compound, space group, case, method, result, expt.
orthorhombic ScInN2, "Pmmn, orthorhombic", at p = 2 GPa, PET-OMAD-S (machine-learned potential), "lattice thermal conductivity (κxx + κyy + κzz)/3 at 300 K 11.23 W/m·K; κl,avg (300 K, no isotope scattering) 11.24 W/m·K", -
orthorhombic B4P2AsSb, "Pmm2, orthorhombic", at p = 20 GPa, PET-OMAD-S (machine-learned potential), "lattice thermal conductivity (κxx + κyy + κzz)/3 at 300 K 200.6 W/m·K; κl,avg (300 K, no isotope scattering) 225.3 W/m·K", -
rock-salt ZnO, -, -, PBEsol, "lattice thermal conductivity (κxx + κyy + κzz)/3 at 300 K 9.630 W/m·K; κl,avg (300 K, no isotope scattering) 9.756 W/m·K", "ZnO (P63mc): thermal conductivity = 0.6 W/(cm K), or 60 W/(m K)"
hexagonal Mg3ZnO4, "P-6m2, hexagonal", at p = 1.5 GPa, r²SCAN, "lattice thermal conductivity (κxx + κyy + κzz)/3 at 300 K 35.37 W/m·K; 300 K lattice thermal conductivity (LTC) transverse to the c axis 31.85 W/m·K; κL along the c axis at 300 K 42.42 W/m·K; κl,avg (300 K, no isotope scattering) 36.94 W/m·K", -
Ga2SeTe2, Imm2, at 4 GPa, PET-MAD-S 1.6 (machine-learned potential), "lattice thermal conductivity (κxx + κyy + κzz)/3 at 300 K 6.469 W/m·K; κl,avg (300 K, no isotope scattering) 6.661 W/m·K", -
Hf2TiSiO8, I-4m2, at 6 GPa, PET-OMat-S+D3(BJ) (machine-learned potential), "lattice thermal conductivity (κxx + κyy + κzz)/3 at 300 K 5.113 W/m·K; 300 K lattice thermal conductivity (LTC) transverse to the c axis 4.878 W/m·K; κL along the c axis at 300 K 5.584 W/m·K; κl,avg (300 K, no isotope scattering) 5.127 W/m·K", -
orthorhombic GeSi5, "Imm2, orthorhombic", at p = 4 GPa, PET-OMAD-S (machine-learned potential), "lattice thermal conductivity (κxx + κyy + κzz)/3 at 300 K 44.27 W/m·K; κl,avg (300 K, no isotope scattering) 47.69 W/m·K", -
trigonal Al2AsSb, "P3m1, trigonal", -1.2% biaxial strain parallel to (10-10), PET-MAD-S 1.6 (machine-learned potential), "lattice thermal conductivity (κxx + κyy + κzz)/3 at 300 K 36.70 W/m·K; 300 K lattice thermal conductivity (LTC) transverse to the c axis 39.19 W/m·K; κL along the c axis at 300 K 31.73 W/m·K; κl,avg (300 K, no isotope scattering) 37.38 W/m·K", -